Computed values

formula; system; method; remark; typical nearest Cu–Cu distance [Å]; typical Cu→Al NN distance [Å]; typical nearest Al–Al distance [Å]
Cu2Al3 with an amorphous structure; formed by rapid cooling of the melt; DFT (PBEsol); a learned potential made the glass; 2.52; 2.46; 2.71